DFT results

We ran rev-vdW-DF2//r2SCAN+rVV10 on the etch step (*O)2(*S)SiF + HF(g) + NH3(g) → (*O)(*S)SiF2 + *OH + NH3(g) (HF breaking the Si-O back bond, with NH3 as the proton's relay; S in place of one of the site's O neighbours) on silanol-terminated alpha-cristobalite SiO2 (101) surface, 4.9 OH nm⁻², all single silanols (surface unit cell of 1.63 nm²) (remark: r2SCAN+rVV10 missed its lab check on barriers; a higher saddle may lie on the way; the product is barely a minimum; the saddle covers only a later part of the step; the saddle covers only part of the step) and found that its reverse reaction barrier with the products still adsorbed is 0.00 eV.

When an O atom (bonded to 2 In, 1 Ga and 1 Zn; 3.28 Å from the defect) at two interstitial H from a split H2 (charge 0; as one H on metal and a hydroxyl; the metals nearest to either H are Zn at 1.6 Å, Ga at 2.5 Å, Zn at 2.5 Å, Ga at 3.2 Å and In at 3.7 Å) in amorphous InGaZnO4 with a low mass density of 4.75 g cm⁻³ is calculated with r2SCAN (remark: such values missed their lab check; a learned potential made the glass), the NQCC C_Q for ¹⁷O is -3.69 MHz and the asymmetry parameter of the nuclear quadrupole interaction is 0.55.

When indium atoms randomly occupying tantalum lattice sites in tantalum (Ta) [Im-3m, cubic] (12.0 defects per 100 lattice sites) is calculated with LDA on PBEsol geometries, the N(EF) is 0.97 states/(eV atom).

We ran rev-vdW-DF2 on the reaction Ir(CH2CHCHCH2)(Cp)* → Ir(CH2CHCCH2)(Cp)* + H* on Ir(211) precovered with 1.6 (Cp) per nm² (1.82 nm² surface supercell) (remark: this method missed its lab check on clean surfaces' barriers) and found that its activation barrier relative to the adsorbed reactant is 0.88 eV and its apparent activation energy relative to the gas-phase reactant is -2.92 eV.

We ran LAK on r2SCAN geometries on a Ga atom (bonded to 4 O; 2.75 Å from the defect) at interstitial H (charge -1; as a hydroxyl; nearest metals Ga at 2.2 Å, Ga at 2.7 Å, Ga at 2.7 Å, Ga at 2.8 Å and In at 3.0 Å) in amorphous indium gallium zinc oxide with an atomic ratio of In:Ga:Zn = 1:4:1 (remark: such values missed their lab check; a learned potential made the glass; metals trap two of the electrons, and in HSE06 such forms are almost never as stable as charge +1; includes a lasting rearrangement of the glass) and found that its ⁷¹Ga quadrupolar coupling constant C_Q is -16.9 MHz.

We ran HSE06 on an N dangling bond (backed by three Ga) with added F near the interface of Si3N4 on the polar faces of GaN (1.0 Å into the GaN from interface 2, the N face, (000-1), of GaN against Si3N4) (remark: one site in one model; the site was built around H, so may be tight; a lower structure may be missing; the passivant doesn't stay bonded at the defect; the defect moves or rebonds away from this site; its depth differs with its charge; not checked against measurements) and found that its F binding energy, interstitial reference 4.9 Å into the GaN (positive = bound), EF at the GaN midgap is 2.14 eV and its E_bind(F) w.r.t. F_i 4.9 Å into GaN, positive if bound, EF at CBM(GaN) is 1.87 eV.

We ran HISS + one-dimensional multiphonon theory with HSE06 coupling on an Al(Sc) center in bixbyite scandium oxide (6-fold O-coordinated Sc site, mean distance 2.12 Å, total magnetic moment 0 μB for q = 0 and 1 μB for q = -1) (remark: from an extrapolated curve; such values missed their lab check badly, and real capture can be far faster) and found that its σn(T = 300 K) for direct multiphonon capture of an electron at a defect of charge 0 is 5.3e-19 cm².

We ran r2SCAN on O_i at the As core of the Lomer edge dislocation in gallium arsenide (GaAs) [F-43m, cubic] (Burgers vector 1/2⟨110⟩, line along ⟨110⟩, glide plane (001), core structure: 5/7 ring, one defect per 16.0 Å of line) (remark: this method missed its lab check in Si; may be much too strong, as the cell's other dislocations add to the shear; the clean dislocation would itself be charged; includes the potential of a charged line, which depends on the cell; the crystal between the cell's cores is strongly sheared) and found that its binding energy to the dislocation, positive if they attract, Fermi level 47% of the way up the gap, charge -2 at the core and 0 in the bulk is 1.73 eV.

We ran RPBE on rescaled r2SCAN geometries on brittle cleavage along a (100) sheet of Rh solutes occupying Cu lattice sites in copper (Cu) [Fm-3m, cubic] (Rh areal density 3.92 nm⁻², i.e. 1 per 4 in-plane primitive cells, uncharged cell, interlayer spacing 1.79 Å at the cut) (remark: not checked against measurements) and found that its W_sep(with Rh) − W_sep(pure) per Rh atom for rigid cleavage is 0.43 eV, its ideal cleavage strength (rigid separation, estimated at the opening where the r2SCAN stress peaks) is 20.3 GPa and its relative change in maximum cleavage stress with respect to the pristine crystal, estimated at the separation where the r²SCAN traction peaks is 11.0 %.

When P on N's site next to P on N's site in wurtzite GaN [P63mc] (charge 0, Cs symmetry, local vibrational mode: the highest of 4, mainly a stretch of Ga-P, in a phonon gap) is calculated with HSE06 at r2SCAN's lattice (remark: its lab check passed, but had no case like this), the harmonic frequency is 493 cm⁻¹.

We ran RPBE//rev-vdW-DF2 on SiFCH3* dissociation to SiCH3* + F* at the (111) surface of platinum (remark: the top lies below the separated reactants or products) and found that its activation barrier relative to the adsorbed reactant is 1.49 eV.

When SiHI2 on NbSi2(10-12) with Si termination and an I precoverage of 5.2 per nm² (1.53 nm² surface supercell) is calculated with rev-vdW-DF2 (remark: the surface itself rearranges), the Bader net charge Q_ads is -0.17 e, the work function change upon adsorption, ΔΦ is 0.16 eV and the largest harmonic frequency of the adsorbed species is 2139 cm⁻¹.

We ran HSE06 ΔSCF on r2SCAN+rVV10 geometries on a C atom (in C9H17N2Zr; bonded to H, 2 C and Zr; one of 5 alike) of the adsorbed product of the step ZrCp(NMe2)3 → Zr(C5H5)(NMe2)2* + NMe2* on bare monoclinic-phase HfO2 (-111) substrate (coverage 0.76 × 10¹⁴ cm⁻²) (remark: its lab check passed, but had no case like this; the product may have lower forms) and found that its BE(C 1s) relative to E_vac of the surface prior to adsorption (single-line experimental calibration) is 290.32 eV.

We ran r2SCAN on a Br(i) center in ditantalum nitride (Ta2N) [P-31m, trigonal] (most stable site, Br next to 6 Ta and 3 N, host Ta/N displaced off the lattice sites, Br taken from Br2 gas) (remark: not checked against measurements; the lowest interstitial has a host atom off its site, which may take a high barrier to reach; in the undisturbed crystal it would dissolve less, bind to vacancies more strongly and perhaps move faster; the small cell strains the interstitial, raising its energy) and found that its solution energy E_sol excluding zero-point energy is 7.61 eV and its E_sol (with ZPE) is 7.64 eV.

When the gas-phase adduct of Rh(CH2CHCH2)(CO) with N2H4 preceding oxidative addition to form Rh(CH2CHCH2)(NH2)2(CO) (spin-zero state) is calculated with PW6B95-D3(BJ)//ωB97X-D3(BJ) (remark: not checked against measurements), the ΔH(298 K) relative to separated reactants is -112.0 kJ mol⁻¹.

We ran ωB97M-V/C-PCM//B3LYP-D4 with no outer waters and a literature proton hydration energy on [Co(C2H3O2)(H2O)5]²⁺(aq) ⇌ [Co(C2H3O2)(OH)(H2O)4]⁺(aq) + H⁺(aq) (ligand, in any protonation state: acetate) (remark: the same calculation in ωB97M-V/SMD missed its lab check) and found that its acid dissociation exponent at 25 °C is -8.0.